Simulation summary

| formula | symmetry | case | method | remark | result |
|---|---|---|---|---|---|
| LaScCu3Ni | P3m1 | - | vdW-DF-cx | doubtful: it includes the strain energy of another functional's geometry | ΔH_f -0.21 eV/atom |
| TaMoN | P4/nmm | Sb substituting for Mo, 1 in 8 | rev-vdW-DF2 | - | near-Fermi-level density of states (DOS, window half-width ≈ 0.4 eV) 0.300 states/eV per atom |
| TbC₃O₆H₃ | R3m | V_O× defect (3-fold site), 26-atom cell | DFT-HSE06 | - | M_tot per cell 12 μ_B; largest atomic spin magnetic moment 5.939 μ_B |
| B11 TiAu | P4/nmm | (100) surface, 8.3 Å film | MS-B86bl | - | work function 3.58 eV |
| CaSrAs₂P₄ | P1 | - | rVV10 | doubtful: it includes the strain energy of another functional's geometry | ΔH_f -0.59 eV/atom |
| Zn₃AuMg₂ | R-3m | Pb_Mg defect, 12.5% Pb | DFT-PBEsol | doubtful | near-Fermi-level density of states (DOS, window half-width ≈ 0.4 eV) 0.284 states/eV per atom |
| SnHf₃S₈ | P2/m | 2D form, 1 layer | HISS | - | computed bandgap energy 2.18 eV |
| Pb₃Ba | R-3m | - | DFT-r2SCAN | - | V/N 34.3 Å³/atom |